Simulation summary

| compound | space group | system | method | remark | γ_surf [J/m²] |
|---|---|---|---|---|---|
| Sc₃SnO (scandium tin oxide) | P4/mbm | (101) facet, 12.7 Å film | r2SCAN meta-GGA | - | 1.2 |
| Pb3SeTe2 | Pmmn | (010) surface, 6.4 Å film | GGA-PBEsol | - | 0.2 |
| Tl₂ZnSiTe₄ | I4̄2m | (100) facet, 16.7 Å film | vdW-DF2 | doubtful: it includes the strain energy of another functional's geometry | 0.2 |
| Ga4AlPSb4 | R3m | (11-20) surface, 4.2 Å film | DFT-LDA | doubtful: it includes the strain energy of another functional's geometry | 0.5 |
| intermetallic TiV₅ | Cmmm | (100) facet, 4.3 Å film | r2SCAN+D3(BJ) | - | 2.9 |
| intermetallic Sc₃Ir₂Co | Cmmm | (010) facet, 6.7 Å film | r2SCAN meta-GGA | - | 2.0 |
| Hf₄O (hafnium oxide) | Fdd2 | (110) facet, 14.9 Å film | GGA-PBEsol | - | 2.3 |
| UMn₄P₂ (uranium manganese phosphide) | P4₂/mnm | (001) facet, 7.1 Å film | DFT-LDA | doubtful | 3.1 |
| intermetallic MoNi₅ | P6̄2m | (101̄0) facet, 11.3 Å film | HSE06 hybrid DFT | doubtful: it includes the strain energy of another functional's geometry | 2.4 |
| Cr3Si4 | I4/mmm | (110) surface, 10.7 Å film | r2SCAN+rVV10 | - | 2.2 |
| Ti₅O₂ (titanium oxide) | C2/c | (001) facet, 10.7 Å film | HSE06 hybrid DFT | doubtful: it includes the strain energy of another functional's geometry | 2.2 |
| BaAl₂S₄ (barium aluminum sulfide) | P4/nbm | (100) facet, 7.7 Å film | rev-vdW-DF2 | doubtful: it includes the strain energy of another functional's geometry | 0.4 |